A film, in (010) orientation, of CaMgO2 (approx. thickness 9 Å, Cu instead of the outermost Mg) was studied in HSE06 hybrid DFT, where its net magnetic moment μ equals 0.12 μB/atom.
Substitutional Ca on the Sc site (8-fold site) in Sc5Si3 (P63/mcm) (1/30 substitution) was studied in r2SCAN+SOC, where its near-Fermi-level density of states (DOS, window half-width ≈ 0.4 eV) equals 0.587 states/eV per atom.
Ge3Si (I-42d) was studied in r2SCAN meta-GGA, where its formation enthalpy equals 0.01 eV per atom.
Within SCAN+rVV10, FrNa2P (Pmmn) (remark: doubtful: it includes the strain energy of another functional's geometry) is found to have a formation enthalpy of -0.39 eV per atom.
FeNi5Pt (Imm2) was studied in DFT (PBEsol), where its near-Fermi-level density of states (DOS, window half-width ≈ 0.4 eV) equals 1.294 states/eV per atom, its near-EF spin polarization equals -51.88 %, its highest spin moment of any atom equals 2.721 Bohr magnetons and its FeNi6–FePt6 mixing energy (Immm endmembers as reference) equals -5.714 meV per atom.
A (101)-oriented surface of SrY4In5 (P4/mmm) (11.1 Å slab) was studied in mBEEF (remark: doubtful: it includes the strain energy of another functional's geometry), where its surface formation energy equals 1.04 J m-2.
Within DFT (PBEsol), a (100)-oriented surface of BaAgBi (P4/nmm) (10.0 Å slab) is found to have an electron work function of 3.03 eV.
Within r2SCAN meta-GGA, EuC2 (I4/mmm) is found to have a calculated energy gap of 0.00 eV.
Within rVV10, a 2D slab of Ti2SiAsTe2 (P-4m2) (layer count 1) is found to have an electron work function of 4.83 eV.
Within LAK, substitutional As on the Te site (site 1 of 4) in a sheet of Sb2STe2 (1/8 substitution) is found to have a calculated largest gap near EF of 0.958 eV and a calculated energy gap between occupied and unoccupied states of 0.000 eV.
Within r2SCAN meta-GGA, a (001)-oriented surface of Ti2GeO6 (P42/mnm) (17.6 Å slab) is found to have an IP of 6.15 eV.
Within r2SCAN meta-GGA, a (010)-oriented surface of K2BF6 (Cm) (7.8 Å slab) is found to have an electron work function of 7.49 eV.
A neutral In vacancy in YInAl2N4 (I-4) (40-atom cell) was studied in DFT-LDA, where its calculated largest gap near EF equals 1.393 eV and its calculated energy gap between occupied and unoccupied states equals 0.000 eV.
Neutral In on the Al site in CuInAl4O8 (F-43m) (vs. pure elements, 56 atoms/cell) was studied in r2SCAN+D3(BJ), where its E_f equals 4.25 eV.
CsS (P-62m) was studied in r2SCAN meta-GGA, where its electron band mass equals 0.60 m_e.
Within HSE06 hybrid DFT, CsKPdH4 (I-4m2) is found to have a lattice parameter a of 6.204 angstrom and a unit cell dimension c of 8.204 angstrom.
Within TASK, Hf substituting for Ti in a sheet of TiS2I2 (1 in 8) is found to have a conduction band minimum below the vacuum level of 4.83 eV.
Within PBEsol+DMFT, substitutional Cd on the Cu site (site 1 of 2) in AgCu2O4 (P-1) (25% Cd-doped) is found to have a largest long-lived d-shell local moment in the paramagnetic state of 0.598 Bohr magnetons and a largest instantaneous d-electron local moment of 0.906 Bohr magnetons.
A (001)-oriented surface of Ti3VC3 (Cmcm) (10.8 Å slab) was studied in MS0, where its electron work function equals 3.90 eV.
Within SOGGA, the (001) surface of Sr2Sn (Pnma) (15.0 Å film) is found to have a conduction band minimum below the vacuum level of 2.38 eV.
A (100)-oriented surface of Mg2Ru2Sn (P4/mbm) (6.6 Å slab) was studied in r2SCAN meta-GGA, where its electron work function equals 3.89 eV.
Within DFT (PBEsol), PdNiCu (I4mm) is found to have a longitudinal wave velocity of the polycrystalline aggregate of 5.242 km/s, a shear sound speed (polycrystalline) of 2.542 km/s and a Debye characteristic temperature from elastic data of 369.8 K.
Within DFT (PBEsol), Cd substituting for Cu in Pt3AgCu2Al2 (Pmmm) (1 in 8) is found to have a ΔE_sub of 0.60 eV.
Within OFR2, a neutral Li-site vacancy in LiH2AsOF6 (Imma) (vs. pure elements, 44 atoms/cell) (remark: doubtful: it includes the strain energy of another functional's geometry) is found to have an E_f of 6.50 eV.